Compound	Space group	Theory	Real dielectric function ε_1(633 nm)	Imaginary permittivity ε″ at 633 nm
Mg₄Ag₅Au	C2/m, monoclinic	r²SCAN	-14	11
CaPdAl3	P21/m	r²SCAN	-7.1	17
Sc2Cu2Sn	P4/mbm	r²SCAN	4.3	20
La3Ir4Zn7	C2/m	r²SCAN	-1.7	24
Au₄GaSb	P1̄, triclinic	r²SCAN	-23	23
Mg9InBi2	P4/mmm	r²SCAN	-16	28
Mg2InBi2	P4/mbm	r²SCAN+rVV10	-2.8	39
Sr₂Rh₃IrGe₄	P4̄m2, tetragonal	r²SCAN	2.3	15
Ba₂Sr₃In₅Sn	P6̄m2, hexagonal	r²SCAN	-0.55	21
Zr₂Ag₂Al	Cmmm, orthorhombic	r²SCAN	-1.9	22
NbV4W3	Pmmm	r²SCAN	2.7	25
Pd₂Cu₅Au₂	C2/m, monoclinic	r²SCAN	-10	15
YMgZnGa	F-43m	r²SCAN	7.2	25
Zr₄Zn₂N	Fd3̄m, cubic	r²SCAN	2.0	20
La4Ni2C5	Pmm2	r²SCAN	5.2	13
ZnIn₃	P4/mmm, tetragonal	r²SCAN	-45	14